Computed values

We ran DFT-PBEsol on Y$_2$S$_2$Te (P$\bar{3}$m1) and found that its static dielectric constant is 16.9.
When MgCd$_3$Se$_2$Te$_2$ (Amm2) is calculated with DFT-PBEsol (remark: doubtful), the static dielectric constant is 10.6.
When orthorhombic YGaAl3N5 (Imm2) (cell parameters taken from InGaAl3N5) is calculated with DFT (r2SCAN), the static dielectric constant is 9.8.
When CsAcTeSe (R3m) is calculated with DFT (r2SCAN), the static dielectric constant is 11.0.
We ran DFT (r2SCAN) on AcSCl (F-43m) and found that its static dielectric constant is 11.9.
When NaAgNb6O16 (C2) is calculated with DFT-PBEsol, the static dielectric constant is 29.1.
We ran DFT (r2SCAN) on NaRb2TlF6 (R-3) (-2.25% biaxial strain in the (0001) plane, other dimensions held) and found that its static dielectric constant is 7.9.
When SrAl2O4 (C2) is calculated with DFT (r2SCAN), the static dielectric constant is 10.7.
When BeZn$_3$S$_4$ (P$\bar{4}$3m) (uniaxial strain ∥ [001]: +1.6%) is calculated with DFT-PBEsol, the static dielectric constant is 8.7.
When Na$_2$YSbTe$_4$ (P2/m) is calculated with DFT (r2SCAN), the static dielectric constant is 37.2.
We ran DFT (r2SCAN) on NaLuPo$_2$ (R$\bar{3}$m) (uniaxial strain ∥ [11$\bar{2}$0]: +2.4%) and found that its static dielectric constant is 15.9.
We ran DFT-PBEsol on InPO4 (Cmcm) (on the lattice of BiPO4) (remark: doubtful) and found that its static dielectric constant is 44.7.
When MgGa$_2$Te$_2$Se$_2$ (C2) is calculated with DFT (r2SCAN), the static dielectric constant is 9.6.
We ran r2SCAN+D4 on digallium pentatelluride (I4/m) (remark: doubtful) and found that its static dielectric constant is 21.9.
When KBr$_2$ (R$\bar{3}$m) is calculated with DFT (r2SCAN), the static dielectric constant is 11.3.
We ran DFT (r2SCAN) on calcium magnesium dioxide (Pmmn) ((001) plane strained biaxially by +0.8%) and found that its static dielectric constant is 63.3.
When sodium sulfhydrate (I4/m) ((001) plane strained biaxially by -1.2%) is calculated with DFT-PBEsol, the static dielectric constant is 10.1.
When In$_2$GaAl$_3$Sb$_6$ (P31m) is calculated with DFT (r2SCAN) (remark: doubtful), the static dielectric constant is 13.3.
We ran DFT-PBEsol on lithium niobite (LiNbO$_2$) and found that its static dielectric constant is 14.9.
We ran r2SCAN+D3(BJ)-ATM on Rb$_2$CdF$_4$ (I4/mmm) (ε$_{biax}$ = +1.6% in the (001) plane, all other strains zero) and found that its static dielectric constant is 12.8.
We ran DFT-PBEsol on HgBe7S5Se3 (P3m1) (remark: doubtful) and found that its static dielectric constant is 9.2.
We ran DFT-PBEsol on aluminum orthoniobate (F$\bar{4}$3m) (at 4 gigapascals) and found that its static dielectric constant is 3.8. Measurements on AlNbO4 (C2/m) at ambient pressure find a static permittivity of 12 (ceramic, at microwave frequency).
We ran DFT-PBEsol on barium calcium tungsten oxide (C2/m) and found that its static dielectric constant is 27.9.
We ran DFT (r2SCAN) on Sn$_3$GeS$_8$ (C2) and found that its static dielectric constant is 8.4.